DFT results

According to MACE-MPA-0 (machine-learned potential), rhombohedral Cu1 In1 O6 Si2 (R3) has a shear modulus (Hill average) of 68.52 GPa, a Young's modulus (Hill average) of 180.6 GPa, an elastic constant C11 of 358.8 GPa, an elastic constant C12 of 140.4 GPa, an elastic constant C13 of 83.27 GPa and an elastic constant C33 of 220.4 GPa. At the DD-RSH-CAM level, 21H-silicon carbide (+3% (0001) biaxial strain) shows a theoretical band gap of 2.6 eV. Experimentally, unstrained SiC (α, P63mc) has a band gap of 3.1 eV (300 K). According to TASK, tetragonal Be1 Bi1 Na1 (P4/nmm) has a hole mass (harmonic mean over directions) of 0.215 m_e. At the r²SCAN level, CsFe2Sb2 (I4/mmm) shows a theoretical band gap of 0.0 eV. At the HSE level, monoclinic Co3 Ni3 Ru2 Ta2 Ti2 (Cm) shows a theoretical band gap of 0.0 eV. According to rev-vdW-DF2, rhombohedral Al2 Au2 Mg2 Sr1 (R-3m) has a theoretical band gap of 0.0 eV. According to r²SCAN, trigonal Hg2 P2 Ra1 (P-3m1) has a density of 8.471 g/cm³, a mean distance to the nearest neighbour of 2.791 Å, a lattice constant a of 4.471 Å, a lattice constant c of 7.805 Å and a mean distance from the Hg site to its 4 nearest neighbours of 2.714 Å. According to r²SCAN, tetragonal As1 Sb1 Se1 (P4/nmm) has a volume of 23 Å³/atom. At the MS0 level, Li8ZrSnO8 (Amm2) (remark: doubtful) shows a hole mass (harmonic mean over directions) of 5.178 m_e. According to r²SCAN, SrCu2SnSb2 (P-3m1) has a volume of 25 Å³/atom. According to r²SCAN, tetragonal Mg1 Pb4 Se2 Te3 (I4mm) has a theoretical smallest direct gap of 0.778 eV. According to PET-OMat-S (machine-learned potential), tetragonal Ca3 Cl2 Fe2 O4 (I4/mmm) has a bulk modulus of 67 GPa.